When W₂Co₃Al (Cmmm) (-1.2% biaxial strain in the (001) plane) is calculated with PET-OMat-S (machine-learned potential), the energy relative to the unstrained structure is 4.186 meV/atom and the mean in-plane stress (negative in compression) is -4.364 GPa.
When In2Al2As3Sb (R3m) is calculated with DFT (PBEsol), the enthalpy of formation is -0.22 eV/atom.
We ran HSE06 hybrid DFT on Sc₆Cu₄AlIn (I4/mmm) (remark: without LO-TO splitting) and found that its highest optical phonon frequency at Γ is 275 1/cm.
When RbSnAs (P3m1) is calculated with DFT (PBEsol), the elastic constant C13 is 15.52 GPa, the elastic constant C33 is 39.78 GPa, the elastic constant C44 is 14.10 GPa, the polycrystalline Poisson's ratio ν (Hill average) is 0.266, the polycrystalline longitudinal elastic wave velocity vl is 3.168 km/s and the polycrystalline shear wave velocity is 1.789 km/s.